First-principles data

Q: What does r2SCAN give for an O atom (bonded to 1 In and 3 Zn; 3.41 Å from the defect) at interstitial H (charge +1; as a hydroxyl; nearest metals Zn at 2.3 Å, Ga at 2.5 Å, Zn at 2.5 Å, In at 2.6 Å and Zn at 2.9 Å) in amorphous In-Ga-Zn-O (In:Ga:Zn = 1:1:4) (remark: not checked against measurements; a learned potential made the glass; includes a lasting rearrangement of the glass; without the cell's charged background, about 0.2 eV higher per unit of positive charge; with the core hole its sign may differ)?
A: The O 1s XPS binding energy shift (initial-state approximation) referenced to the mean of all O sites in the defect-free film is 0.27 eV and the ΔE_B(O 1s, initial state) with respect to the same site in the defect-free cell is 0.11 eV.

Q: What does r2SCAN give for an O atom (bonded to 1 In, 1 Ga and 1 Zn; 2.59 Å from the defect) at an O vacancy holding one H (charge +1; as H on metal; the missing O was bonded to 2 In and 2 Ga; nearest metals Ga at 1.9 Å, In at 2.2 Å, Ga at 2.6 Å, In at 2.8 Å and In at 3.5 Å) in amorphous phase of InGaZnO4 (270 K/ps quench) (remark: not checked against measurements; a learned potential made the glass; without the cell's charged background, about 0.2 eV higher per unit of positive charge; with the core hole its sign may differ)?
A: The O 1s XPS binding energy shift (initial-state approximation) referenced to the mean of all O sites in the defect-free film is -0.08 eV and the ΔE_B(O 1s, initial state) with respect to the same site in the defect-free cell is 0.19 eV.

Task: estimate the r2SCAN result for an O atom (bonded to 2 In and 2 Zn; 3.21 Å from the defect) at interstitial H (charge -1; as a hydroxyl; nearest metals Zn at 2.5 Å, Zn at 2.6 Å, Zn at 2.7 Å, In at 2.8 Å and Zn at 3.0 Å) in amorphous indium zinc oxide with an atomic In:Zn ratio of 1:1 (remark: not checked against measurements; a learned potential made the glass; it may ionize in a larger cell; metals trap two of the electrons, and in HSE06 such forms are almost never as stable as charge +1; includes a lasting rearrangement of the glass; without the cell's charged background, about 0.2 eV higher per unit of positive charge; with the core hole its sign may differ).
Answer: O 1s XPS binding energy shift (initial-state approximation) referenced to the mean of all O sites in the defect-free film 0.09 eV and ΔE_B(O 1s, initial state) with respect to the same site in the defect-free cell -0.14 eV

Q: What does r2SCAN give for an O atom (neighbours Ga at 1.80 Å (which has 4 O), Ga at 1.97 Å (5 O), In at 2.16 Å (6 O), In at 2.30 Å (5 O); 2.64 Å from the defect) at interstitial H (charge -1; as H on metal; nearest metals In at 1.9 Å, In at 1.9 Å, Ga at 2.7 Å, Ga at 2.8 Å and Ga at 3.3 Å) in amorphous indium gallium oxide with an atomic In:Ga ratio of 1:2 (remark: not checked against measurements; a learned potential made the glass; usually not the lowest form at this charge; without the cell's charged background, about 0.2 eV higher per unit of positive charge; with the core hole its sign may differ)?
A: The O 1s XPS binding energy shift (initial-state approximation) referenced to the mean of all O sites in the defect-free film is 0.42 eV and the ΔE_B(O 1s, initial state) with respect to the same site in the defect-free cell is 0.53 eV.

Task: estimate the r2SCAN result for an O atom (bonded to 2 In and 2 Zn; 2.67 Å from the defect) at an O vacancy holding two H (charge 0; as two H on metals; the missing O was bonded to 2 In and 1 Zn; nearest metals In at 2.1 Å, In at 2.1 Å, Zn at 2.2 Å, In at 3.2 Å and Zn at 3.2 Å) in amorphous In-Ga-Zn-O (In:Ga:Zn = 5:1:3) (remark: not checked against measurements; a learned potential made the glass; with the core hole its sign may differ).
Answer: O 1s XPS binding energy shift (initial-state approximation) referenced to the mean of all O sites in the defect-free film -0.04 eV and ΔE_B(O 1s, initial state) with respect to the same site in the defect-free cell 0.13 eV

Q: What does r2SCAN give for an O atom (bonded to 4 In; 3.11 Å from the defect) at an O vacancy holding two H (charge 0; as two H on metals; the missing O was bonded to 4 In; nearest metals In at 2.1 Å, In at 2.2 Å, In at 2.3 Å, In at 2.3 Å and In at 3.4 Å) in amorphous In-Ga-Zn-O (In:Ga:Zn = 10:1:1) (remark: not checked against measurements; a learned potential made the glass; with the core hole its sign may differ)?
A: The O 1s XPS binding energy shift (initial-state approximation) referenced to the mean of all O sites in the defect-free film is 0.14 eV and the ΔE_B(O 1s, initial state) with respect to the same site in the defect-free cell is 0.10 eV.

Task: estimate the r2SCAN result for an O atom (bonded to 2 Ga; to 1 In and 2 Ga without the defect; 2.39 Å from the defect) at an O vacancy holding one H (charge +1; as H on metal; the missing O was bonded to 1 In and 2 Ga; nearest metals Ga at 2.1 Å, In at 2.3 Å, Ga at 2.7 Å, Ga at 3.3 Å and In at 3.5 Å) in amorphous indium gallium oxide with an atomic In:Ga ratio of 3:1 (remark: not checked against measurements; a learned potential made the glass; without the cell's charged background, about 0.2 eV higher per unit of positive charge; with the core hole its sign may differ).
Answer: O 1s XPS binding energy shift (initial-state approximation) referenced to the mean of all O sites in the defect-free film -0.50 eV and ΔE_B(O 1s, initial state) with respect to the same site in the defect-free cell 0.15 eV

Task: estimate the r2SCAN result for an O atom (bonded to 3 In and 1 Zn; 3.89 Å from the defect) at an O vacancy holding two H (charge +2; as one H on metal and a hydroxyl; the missing O was bonded to 1 In and 3 Zn; nearest metals Zn at 1.8 Å, In at 2.0 Å, Zn at 2.4 Å, Zn at 2.4 Å and In at 3.6 Å) in amorphous In-Ga-Zn-O (In:Ga:Zn = 5:1:6) (remark: not checked against measurements; a learned potential made the glass; includes a lasting rearrangement of the glass; without the cell's charged background, about 0.2 eV higher per unit of positive charge; with the core hole its sign may differ).
Answer: O 1s XPS binding energy shift (initial-state approximation) referenced to the mean of all O sites in the defect-free film -0.15 eV and ΔE_B(O 1s, initial state) with respect to the same site in the defect-free cell 0.16 eV